Relaxed structures from a DFT study of these cases:
- a 2-atom Mo cluster on Si(111), with one CH3 on each top Si atom
- a 3-atom Mo cluster on Si(111), with one CH3 on each top Si atom
- a 4-atom Mo cluster on Si(111), with one CH3 on each top Si atom
- a 5-atom Mo cluster on Si(111), with one CH3 on each top Si atom
- a 6-atom Mo cluster on Si(111), with one CH3 on each top Si atom

They can include metastable forms and reference structures, such as a clean host or a free molecule. Learned potentials proposed many of the starting structures, and made any amorphous part.

A slab (C9H36Mo2Si54), relaxed in r2SCAN+rVV10 with the first 27 atoms held:
101
Lattice="11.531 0 0 -5.7655 9.9861 0 0 0 29.4" pbc="T T F"
H 1.919 1.111 2
H 5.762 1.111 2
H 9.606 1.111 2
H -0.003 4.44 2
H 3.841 4.44 2
H 7.684 4.44 2
H -1.925 7.769 2
H 1.919 7.769 2
H 5.762 7.769 2
Si 1.919 1.111 3.496
Si 5.762 1.111 3.496
Si 9.606 1.111 3.496
Si -0.003 4.44 3.496
Si 3.841 4.44 3.496
Si 7.684 4.44 3.496
Si -1.925 7.769 3.496
Si 1.919 7.769 3.496
Si 5.762 7.769 3.496
Si 3.841 0.002 4.28
Si 7.684 0.002 4.28
Si 11.528 0.002 4.28
Si 1.919 3.33 4.28
Si 5.762 3.33 4.28
Si 9.606 3.33 4.28
Si -0.003 6.659 4.28
Si 3.841 6.659 4.28
Si 7.684 6.659 4.28
Si 1.917 3.327 6.632
Si 5.758 3.333 6.633
Si 9.602 3.314 6.616
Si 3.84 6.646 6.64
Si -3.848 6.679 6.617
Si 0 6.675 6.617
Si -5.746 9.969 6.636
Si -1.92 9.981 6.627
Si 1.899 9.97 6.637
Si -1.926 5.549 7.325
Si -0.008 2.209 7.398
Si 3.839 2.218 7.416
Si 7.678 2.211 7.398
Si 1.9 5.547 7.42
Si 5.781 5.555 7.421
Si 3.843 8.873 7.4
Si -3.82 8.875 7.461
Si -0.021 8.87 7.463
Si -1.922 5.539 9.631
Si 0.015 2.159 9.743
Si 7.654 2.165 9.744
Si 3.838 2.249 9.767
Si 1.882 5.576 9.779
Si 5.799 5.585 9.781
Si -3.688 8.829 9.82
Si -0.143 8.822 9.824
Si 3.846 8.883 9.751
Si -0.057 4.371 10.523
Si 7.728 4.379 10.524
Si 1.906 7.824 10.52
Si 5.803 7.84 10.52
Si 1.941 1.083 10.552
Si 5.727 1.075 10.552
Si 9.595 1.104 10.553
Si 3.844 4.468 10.584
Mo -3.236 6.892 11.239
Mo -0.57 6.881 11.23
C -0.115 4.427 12.439
C 7.721 4.451 12.444
C 1.839 7.69 12.431
C 5.953 7.806 12.432
C 9.527 1.035 12.459
C 5.732 1.145 12.457
C 1.862 1.192 12.451
C 3.87 4.437 12.49
H 10.074 0.171 12.838
H 8.492 0.948 12.792
H 0.832 1.118 12.806
H 4.711 1.118 12.843
H 2.279 2.132 12.816
H 6.209 2.056 12.823
H -0.973 3.861 12.8
H 6.708 4.318 12.826
H 2.531 6.932 12.802
H 6.911 7.389 12.847
Si -1.894 8.041 12.765
H 5.944 8.826 12.817
H 6.264 0.286 12.87
H 2.43 0.373 12.899
H 9.954 1.926 12.92
H 4.48 3.608 12.853
H 8.362 3.67 12.857
H 0.795 4.007 12.867
H 2.867 4.318 12.901
H -0.238 5.436 12.905
H 4.284 5.361 12.896
H 8.107 5.396 12.902
H 5.154 7.235 12.906
H 0.832 7.444 12.86
H 2.08 8.651 12.888
C -1.89 8.726 14.531
H -1.15 9.517 14.664
H -2.869 9.103 14.834
H -1.622 7.9 15.196

A slab (C9H36Mo3Si54), relaxed in r2SCAN+rVV10 with the first 27 atoms held:
102
Lattice="11.531 0 0 -5.7655 9.9861 0 0 0 29.4" pbc="T T F"
H 1.919 1.111 2
H 5.762 1.111 2
H 9.606 1.111 2
H -0.003 4.44 2
H 3.841 4.44 2
H 7.684 4.44 2
H -1.925 7.769 2
H 1.919 7.769 2
H 5.762 7.769 2
Si 1.919 1.111 3.496
Si 5.762 1.111 3.496
Si 9.606 1.111 3.496
Si -0.003 4.44 3.496
Si 3.841 4.44 3.496
Si 7.684 4.44 3.496
Si -1.925 7.769 3.496
Si 1.919 7.769 3.496
Si 5.762 7.769 3.496
Si 3.841 0.002 4.28
Si 7.684 0.002 4.28
Si 11.528 0.002 4.28
Si 1.919 3.33 4.28
Si 5.762 3.33 4.28
Si 9.606 3.33 4.28
Si -0.003 6.659 4.28
Si 3.841 6.659 4.28
Si 7.684 6.659 4.28
Si 3.84 0.004 6.63
Si 7.707 0.035 6.612
Si 11.505 0.035 6.612
Si -1.925 3.35 6.622
Si 1.921 3.333 6.639
Si 5.76 3.332 6.639
Si -0.015 6.625 6.622
Si 7.696 6.625 6.622
Si 3.841 6.632 6.667
Si -3.89 8.87 7.306
Si 0.04 8.87 7.306
Si 3.84 2.226 7.438
Si -0.007 2.251 7.442
Si 7.687 2.251 7.443
Si 3.84 8.876 7.387
Si -1.925 5.54 7.475
Si 1.894 5.535 7.467
Si 5.788 5.535 7.467
Si -3.965 8.937 9.612
Si 0.115 8.938 9.613
Si 3.84 8.952 9.735
Si 0.011 2.272 9.816
Si 3.84 2.259 9.803
Si 7.669 2.274 9.818
Si -1.924 7.819 9.753
Si 1.886 5.512 9.851
Si 5.797 5.511 9.852
Mo -1.927 5.283 9.979
Si 1.943 1.08 10.559
Si 5.737 1.08 10.56
Si 9.606 1.165 10.576
Si 3.841 4.499 10.649
Si 2.004 7.785 10.554
Si 5.676 7.785 10.554
Mo -3.579 6.653 11.049
Mo -0.272 6.653 11.049
Si 0.244 4.254 11.132
Si 7.438 4.254 11.139
C 2.103 0.683 12.42
C 5.575 0.682 12.42
C 9.606 1.135 12.473
C 1.881 7.8 12.466
C 5.798 7.802 12.466
H -3.216 9.675 12.514
H -0.644 9.676 12.512
C 3.841 4.6 12.555
Si -1.925 5.894 12.631
H 9.609 2.16 12.846
H 1.738 3.105 12.801
H 5.945 3.105 12.806
C 0.758 3.568 12.826
C 6.925 3.565 12.831
H 1.894 8.819 12.847
H 5.793 8.822 12.845
H 8.723 0.634 12.869
H 10.487 0.629 12.869
H 1.139 0.68 12.928
H 6.539 0.671 12.927
H 2.747 1.386 12.946
H 4.937 1.388 12.948
H 2.956 5.131 12.901
H 4.727 5.131 12.901
H 2.715 7.248 12.9
H 0.959 7.33 12.882
H 4.959 7.257 12.899
H 6.715 7.325 12.883
H 3.841 3.619 13.033
H 0.049 2.821 13.181
H 7.633 2.814 13.184
H 0.786 4.387 13.546
H 6.901 4.382 13.553
H -1.914 3.94 14.215
C -1.924 5.027 14.313
H -2.813 5.304 14.882
H -1.042 5.319 14.886

A slab (C9H36Mo4Si54, net moment 1.5 μB), relaxed in r2SCAN+rVV10 with the first 27 atoms held:
103
Lattice="11.531 0 0 -5.7655 9.9861 0 0 0 29.4" pbc="T T F"
H 1.919 1.111 2
H 5.762 1.111 2
H 9.606 1.111 2
H -0.003 4.44 2
H 3.841 4.44 2
H 7.684 4.44 2
H -1.925 7.769 2
H 1.919 7.769 2
H 5.762 7.769 2
Si 1.919 1.111 3.496
Si 5.762 1.111 3.496
Si 9.606 1.111 3.496
Si -0.003 4.44 3.496
Si 3.841 4.44 3.496
Si 7.684 4.44 3.496
Si -1.925 7.769 3.496
Si 1.919 7.769 3.496
Si 5.762 7.769 3.496
Si 3.841 0.002 4.28
Si 7.684 0.002 4.28
Si 11.528 0.002 4.28
Si 1.919 3.33 4.28
Si 5.762 3.33 4.28
Si 9.606 3.33 4.28
Si -0.003 6.659 4.28
Si 3.841 6.659 4.28
Si 7.684 6.659 4.28
Si 0.044 0.009 6.612
Si 7.685 0.028 6.603
Si 1.938 3.325 6.619
Si 5.749 3.303 6.631
Si 7.668 6.645 6.641
Si -0.007 6.667 6.649
Si 3.841 6.66 6.626
Si -1.909 9.963 6.625
Si 9.585 3.347 6.654
Si 3.869 8.915 7.321
Si -0.003 2.239 7.37
Si 3.827 2.187 7.422
Si 7.672 2.213 7.449
Si 1.92 5.537 7.414
Si 5.748 5.52 7.412
Si -3.83 8.854 7.444
Si -1.933 5.576 7.466
Si 0.045 8.884 7.456
Si 1.704 7.933 9.38
Si 3.873 8.888 9.633
Si 0.016 2.2 9.713
Si 3.901 2.075 9.772
Si 7.467 2.069 9.796
Si 1.97 5.494 9.759
Si 5.754 5.466 9.764
Si -3.946 8.826 9.816
Si -0.26 9.213 9.792
Si -1.96 5.512 9.851
Si 9.59 1.159 10.462
Si 0.016 4.405 10.534
Si 5.646 7.682 10.549
Si 1.908 1.076 10.569
Si 3.858 4.317 10.567
Si 7.649 4.297 10.601
Si -2.332 7.589 11.006
Mo 0.243 7.032 11.128
Mo 1.861 9.666 11.196
Mo 5.636 1.151 11.329
C 9.511 1.003 12.373
C 0.082 4.619 12.432
C 5.28 7.633 12.415
Mo -0.817 8.973 12.352
C 1.741 1.071 12.466
C 7.593 4.288 12.51
C 3.78 4.403 12.469
H 4.215 7.404 12.499
H 10.471 0.65 12.747
H 8.778 0.265 12.837
H 0.979 0.353 12.772
H 9.267 1.962 12.83
H 0.968 4.137 12.844
H 3.332 5.352 12.777
H 0.16 5.678 12.806
H 2.68 0.779 12.942
H 1.453 2.049 12.855
H 7.063 3.401 12.865
H 3.159 3.593 12.856
H -0.814 4.212 12.904
H 4.764 4.316 12.934
H 8.596 4.266 12.939
H 7.079 5.165 12.903
H 5.839 6.863 12.947
C -2.917 7.655 12.864
H 5.446 8.59 12.914
Si 1.437 8.099 12.979
H -3.878 8.151 12.982
H -2.959 6.659 13.302
C 5.218 1.209 13.516
H -2.235 8.185 13.611
H 4.408 1.931 13.67
H 6.118 1.595 14.007
H 4.952 0.326 14.148
H 3.14 7.306 14.638
C 2.094 7.618 14.688
H 1.509 6.8 15.111
H 2.026 8.472 15.367

A slab (C9H36Mo5Si54, net moment 1.5 μB), relaxed in r2SCAN+rVV10 with the first 27 atoms held:
104
Lattice="11.531 0 0 -5.7655 9.9861 0 0 0 29.4" pbc="T T F"
H 1.919 1.111 2
H 5.762 1.111 2
H 9.606 1.111 2
H -0.003 4.44 2
H 3.841 4.44 2
H 7.684 4.44 2
H -1.925 7.769 2
H 1.919 7.769 2
H 5.762 7.769 2
Si 1.919 1.111 3.496
Si 5.762 1.111 3.496
Si 9.606 1.111 3.496
Si -0.003 4.44 3.496
Si 3.841 4.44 3.496
Si 7.684 4.44 3.496
Si -1.925 7.769 3.496
Si 1.919 7.769 3.496
Si 5.762 7.769 3.496
Si 3.841 0.002 4.28
Si 7.684 0.002 4.28
Si 11.528 0.002 4.28
Si 1.919 3.33 4.28
Si 5.762 3.33 4.28
Si 9.606 3.33 4.28
Si -0.003 6.659 4.28
Si 3.841 6.659 4.28
Si 7.684 6.659 4.28
Si 0.02 0.007 6.648
Si 1.954 3.348 6.615
Si 5.799 3.335 6.597
Si -1.925 3.402 6.63
Si 3.864 6.628 6.61
Si 0.013 6.663 6.609
Si 1.93 9.982 6.592
Si 3.79 0.037 6.675
Si -3.812 6.675 6.654
Si -0.009 2.268 7.333
Si -0.017 8.897 7.297
Si 3.852 8.856 7.346
Si 7.749 2.202 7.391
Si 1.933 5.567 7.398
Si 5.81 5.561 7.427
Si -1.898 5.606 7.5
Si -3.851 8.862 7.535
Si 3.676 2.164 7.731
Mo 5.638 3.212 8.992
Si 0.432 8.71 9.54
Si 7.915 2.095 9.726
Si 0.167 2.301 9.657
Si 1.989 5.748 9.721
Si 3.705 8.719 9.653
Si 2.518 1.979 9.837
Si 5.901 5.514 9.804
Si -1.852 5.617 9.894
Si -3.941 8.67 9.942
Si 5.82 1.044 10.121
Si 3.733 4.301 10.377
Si 9.986 0.948 10.474
Si 0.135 4.491 10.478
Si 7.814 4.269 10.611
Si 5.539 7.661 10.621
Mo 2.05 9.827 11.05
Mo 0.252 7.052 11.197
Si -2.303 7.532 11.278
Mo 4.213 2.144 11.512
Si 2.638 0.243 11.562
Mo -0.74 9.438 11.78
C 3.932 4.476 12.317
C 9.692 1.046 12.37
C 0.264 4.594 12.387
H 4.049 7.105 12.449
C 5.016 7.612 12.444
C 7.621 3.869 12.472
H 9.609 2.099 12.638
H 7.349 2.814 12.565
H 4.865 4.951 12.613
H 1.099 3.971 12.723
H 3.104 5.105 12.652
H 7.449 6.349 12.674
H 8.762 0.55 12.79
H 0.494 5.604 12.826
H 4.826 8.62 12.804
H 10.491 0.594 12.95
H -0.655 4.255 12.868
C -3.18 6.925 12.854
Si 1.26 8.42 12.912
H 0.938 1.301 13.046
H 3.844 3.57 12.98
H 8.553 4.034 13.014
H 6.852 4.457 12.972
C 1.487 0.357 13.068
H 5.695 7.115 13.134
H -4.981 9.517 13.142
H -2.476 6.309 13.418
C 4.739 1.266 13.506
H -3.434 7.784 13.477
H 4.933 0.195 13.791
H 5.618 1.805 13.879
H 2.107 0.352 13.968
H 3.883 1.527 14.138
C 1.795 8.266 14.723
H 2.851 7.993 14.792
H 1.208 7.507 15.245
H 1.657 9.218 15.24

A slab (C9H36Mo5Si54, net moment 2 μB), relaxed in r2SCAN+rVV10 with the first 27 atoms held:
104
Lattice="11.531 0 0 -5.7655 9.9861 0 0 0 29.4" pbc="T T F"
H 1.919 1.111 2
H 5.762 1.111 2
H 9.606 1.111 2
H -0.003 4.44 2
H 3.841 4.44 2
H 7.684 4.44 2
H -1.925 7.769 2
H 1.919 7.769 2
H 5.762 7.769 2
Si 1.919 1.111 3.496
Si 5.762 1.111 3.496
Si 9.606 1.111 3.496
Si -0.003 4.44 3.496
Si 3.841 4.44 3.496
Si 7.684 4.44 3.496
Si -1.925 7.769 3.496
Si 1.919 7.769 3.496
Si 5.762 7.769 3.496
Si 3.841 0.002 4.28
Si 7.684 0.002 4.28
Si 11.528 0.002 4.28
Si 1.919 3.33 4.28
Si 5.762 3.33 4.28
Si 9.606 3.33 4.28
Si -0.003 6.659 4.28
Si 3.841 6.659 4.28
Si 7.684 6.659 4.28
Si 3.842 0.043 6.595
Si 5.743 3.337 6.645
Si 1.899 3.35 6.636
Si 0.014 6.656 6.591
Si 7.679 6.658 6.626
Si 5.747 9.977 6.618
Si 7.711 0.011 6.657
Si 9.59 3.324 6.65
Si 3.844 6.63 6.652
Si -3.828 8.909 7.33
Si -0.017 8.88 7.31
Si -0.011 2.2 7.378
Si 3.806 2.241 7.44
Si -1.899 5.567 7.369
Si 7.654 2.237 7.476
Si 5.773 5.538 7.465
Si 1.898 5.561 7.465
Si 3.863 8.841 7.455
Si -3.568 8.667 9.604
Si -0.125 8.782 9.606
Si -0.091 2.215 9.698
Si -1.762 5.978 9.654
Si 3.794 2.288 9.805
Si 1.8 5.54 9.84
Si 3.878 8.815 9.824
Si 7.634 2.184 9.861
Si 5.841 5.561 9.862
Si 5.675 1.037 10.497
Si -0.164 4.374 10.541
Si 1.84 7.84 10.464
Si 9.587 1.063 10.578
Si 3.828 4.533 10.601
Si 1.828 1.433 10.808
Mo -3.716 6.655 10.916
Si 5.5 7.667 11.087
Si 7.451 4.149 11.151
Mo -1.886 9.281 11.352
Mo -0.617 7.168 11.543
Mo -4.375 9.273 11.824
Mo -1.958 5.049 12.034
C 5.464 0.986 12.423
C 1.673 8.128 12.37
C 9.718 1.213 12.472
C 3.693 4.586 12.493
H 2.102 9.121 12.516
C 1.642 1.784 12.69
H 5.21 2 12.732
H 9.893 2.266 12.723
H 2.729 4.187 12.81
H 3.746 5.625 12.822
H 0.671 8.237 12.847
H 4.67 0.356 12.927
H 10.563 0.641 12.859
H 6.38 0.672 12.922
H 0.839 2.49 12.919
H 8.822 0.883 13
C 7.423 3.684 13.024
H 4.487 4.035 13.001
H 2.226 7.404 12.965
Si -2.77 7.559 13.005
C 5.078 7.913 12.951
H 2.568 2.108 13.162
H 4.127 8.387 13.186
H 1.379 0.847 13.283
H 7.428 2.621 13.254
H 0.891 5.565 13.291
C -0.136 5.92 13.405
H 5.868 8.57 13.432
H 5.196 6.985 13.511
H 8.35 4.075 13.555
H 6.615 4.183 13.56
H -0.686 4.988 13.732
H -0.2 6.557 14.291
C -2.676 7.466 14.903
H -2.408 6.47 15.264
H -3.657 7.719 15.314
H -1.952 8.181 15.304

A slab (C9H36Mo6Si54, net moment 2 μB), relaxed in r2SCAN+rVV10 with the first 27 atoms held:
105
Lattice="11.531 0 0 -5.7655 9.9861 0 0 0 29.4" pbc="T T F"
H 1.919 1.111 2
H 5.762 1.111 2
H 9.606 1.111 2
H -0.003 4.44 2
H 3.841 4.44 2
H 7.684 4.44 2
H -1.925 7.769 2
H 1.919 7.769 2
H 5.762 7.769 2
Si 1.919 1.111 3.496
Si 5.762 1.111 3.496
Si 9.606 1.111 3.496
Si -0.003 4.44 3.496
Si 3.841 4.44 3.496
Si 7.684 4.44 3.496
Si -1.925 7.769 3.496
Si 1.919 7.769 3.496
Si 5.762 7.769 3.496
Si 3.841 0.002 4.28
Si 7.684 0.002 4.28
Si 11.528 0.002 4.28
Si 1.919 3.33 4.28
Si 5.762 3.33 4.28
Si 9.606 3.33 4.28
Si -0.003 6.659 4.28
Si 3.841 6.659 4.28
Si 7.684 6.659 4.28
Si -0.012 0.019 6.626
Si 1.935 3.318 6.593
Si 9.597 3.315 6.635
Si 0.016 6.612 6.647
Si 7.706 6.619 6.557
Si -1.916 9.958 6.618
Si 7.653 0.017 6.664
Si 5.808 3.339 6.657
Si 3.85 6.667 6.681
Si 3.857 2.21 7.337
Si -3.865 8.828 7.295
Si 0.024 2.242 7.42
Si -1.934 5.531 7.418
Si 5.805 5.577 7.435
Si -0.019 8.829 7.438
Si 3.833 8.912 7.418
Si 7.701 2.22 7.549
Si 1.948 5.486 7.489
Si -4.059 8.78 9.604
Si 3.812 2.203 9.654
Si -0.018 2.906 9.696
Si 1.207 4.985 9.713
Si -2.475 5.398 9.713
Si 6.574 5.643 9.688
Si 3.743 4.674 9.792
Si -0.107 8.838 9.808
Si 3.782 8.925 9.761
Si 7.754 2.248 9.987
Si 1.674 1.1 10.11
Si 1.844 7.604 10.288
Si -2.168 7.72 10.465
Si 5.718 1.101 10.594
Si 5.617 7.8 10.801
Si 9.445 0.899 11.169
Mo -1.965 3.47 11.202
Mo -0.139 6.446 11.251
Mo 2.447 3.207 11.553
Mo 5.129 5.435 11.614
Si 7.314 4.218 11.799
Mo 2.358 5.718 11.831
Mo 0.295 1.764 11.934
H 3.88 6.762 12.06
C 5.342 0.945 12.446
C -2.241 7.532 12.372
H 5.561 9.725 12.362
H 4.305 0.622 12.538
Si 0.132 4.214 12.511
C 5.974 8.695 12.467
H -3.21 7.075 12.595
H -4.499 8.746 12.7
C 8.807 0.122 12.809
H -1.532 6.805 12.835
H 3.086 9.017 12.786
H 5.958 0.186 12.926
H -2.116 8.47 12.913
H 7.785 0.422 13.025
H 5.448 1.89 12.983
H 4.665 4.102 12.983
C 3.516 4.314 13.008
C 0.874 7.067 13.198
H 0.925 8.155 13.225
H 2.981 2.026 13.288
H 9.216 3.093 13.274
H 5.435 8.253 13.307
H 2.192 0.488 13.407
C 1.973 1.559 13.355
C 8.155 3.465 13.371
H 1.91 6.759 13.545
H 9.421 0.462 13.651
H 7.597 2.604 13.74
H 0.266 6.72 14.035
H 3.305 4.18 14.075
H 8.198 4.242 14.136
H 1.605 1.894 14.333
C -0.024 4.176 14.423
H -0.349 3.194 14.779
H -0.767 4.902 14.766
H 0.929 4.406 14.906

A slab (C9H36Mo6Si54, net moment 2 μB), relaxed in r2SCAN+rVV10 with the first 27 atoms held:
105
Lattice="11.531 0 0 -5.7655 9.9861 0 0 0 29.4" pbc="T T F"
H 1.919 1.111 2
H 5.762 1.111 2
H 9.606 1.111 2
H -0.003 4.44 2
H 3.841 4.44 2
H 7.684 4.44 2
H -1.925 7.769 2
H 1.919 7.769 2
H 5.762 7.769 2
Si 1.919 1.111 3.496
Si 5.762 1.111 3.496
Si 9.606 1.111 3.496
Si -0.003 4.44 3.496
Si 3.841 4.44 3.496
Si 7.684 4.44 3.496
Si -1.925 7.769 3.496
Si 1.919 7.769 3.496
Si 5.762 7.769 3.496
Si 3.841 0.002 4.28
Si 7.684 0.002 4.28
Si 11.528 0.002 4.28
Si 1.919 3.33 4.28
Si 5.762 3.33 4.28
Si 9.606 3.33 4.28
Si -0.003 6.659 4.28
Si 3.841 6.659 4.28
Si 7.684 6.659 4.28
Si -0.01 0.036 6.605
Si 1.923 3.34 6.614
Si 9.573 3.305 6.624
Si -3.845 6.66 6.611
Si -0.03 6.685 6.61
Si 3.875 6.727 6.627
Si 5.766 3.304 6.673
Si -1.907 9.98 6.654
Si 1.907 9.977 6.659
Si 1.928 5.584 7.242
Si 3.806 2.217 7.441
Si -0.005 2.263 7.378
Si -1.933 5.526 7.363
Si 5.769 5.551 7.38
Si -3.859 8.886 7.365
Si 7.687 2.179 7.532
Si 0.005 8.861 7.519
Si 3.848 8.944 7.487
Si 1.819 5.918 9.509
Si -0.447 1.686 9.597
Si -1.938 5.467 9.679
Si 5.689 5.613 9.714
Si -3.845 8.879 9.7
Si 3.753 2.238 9.806
Si 4.097 9.33 9.844
Si 0.126 8.761 9.925
Si 7.708 2.149 9.953
Mo 1.018 3.723 10.248
Si 3.736 4.519 10.449
Si 7.609 4.466 10.533
Si -1.984 7.716 10.473
Si 1.704 1.057 10.56
Si 2.235 7.823 10.641
Si 5.769 7.824 10.57
Si 5.659 1.055 10.656
Mo -1.494 3.361 11.185
Mo -0.043 6.163 11.328
Si 9.234 0.969 11.507
Mo 2.465 3.005 12.108
Mo 2.202 5.573 12.108
Mo 0.103 1.789 12.358
C 7.809 4.397 12.437
C -2.154 7.511 12.368
C 5.191 1.147 12.509
C 5.748 7.733 12.469
H 4.103 0.978 12.572
H -3.217 7.356 12.559
H 1.702 9.605 12.698
H 7.013 3.773 12.85
H 8.749 3.923 12.833
H -1.672 6.618 12.819
H 6.061 6.751 12.832
H 4.725 7.898 12.818
H 5.406 2.136 12.92
H 7.775 5.381 12.9
H -1.811 8.388 12.917
H 6.392 8.496 12.911
C 8.279 0.279 12.989
Si 0.195 4.173 12.968
H 5.661 0.407 13.154
H 0.639 8.177 13.158
C 0.742 7.101 13.273
H 7.88 1.095 13.596
H 1.807 7.012 13.635
H 3.205 9.688 13.607
H 4.399 3.964 13.793
C 3.329 4.196 13.804
H 3.317 5.309 13.962
H 0.136 6.78 14.118
H 11.247 0.013 14.241
C -0.264 1.109 14.346
H 2.872 3.795 14.713
H 10.321 1.419 14.794
C -0.262 4.455 14.8
H -1.139 5.104 14.883
H 0.556 1.367 15.022
H -0.494 3.508 15.283
H 0.557 4.927 15.348
